{"formula": "a-InGaZnO4 (cooling rate 3 K/ps)", "case": "In atom (bonded to 5 O; to 6 O without the defect; 2.64 Å from the defect) at an O vacancy (charge 0; the missing O was bonded to 3 In and 1 Zn; nearest metals Zn at 1.7 Å, In at 1.8 Å, In at 2.6 Å, In at 3.1 Å and In at 3.3 Å)", "xc": "r²SCAN", "remark": "not checked against measurements; a learned potential made the glass; with the core hole its sign may differ", "initial-state In 1s binding-energy shift (relative to its element's mean in the defect-free film) [eV]": 0.35, "initial-state In 1s binding-energy shift (relative to the same atom without the defect) [eV]": -0.02}
{"formula": "adsorbed SiCl4 on α-quartz SiO2(0001) carrying 9.7 F per square nanometre", "case": "coverage 0.70 per nm², intact", "xc": "RPA@PBEsol//r²SCAN+rVV10", "remark": "not checked against measurements", "adsorption energy (negative if bound) [eV]": -0.19}